Mg₂HgZn₅S₈ [P3m1], neutral S vacancy (VS) (site 8 of 8), 64 atoms per supercell, pure elements as reference / DFT-PBEsol / defect formation energy 3.71 eV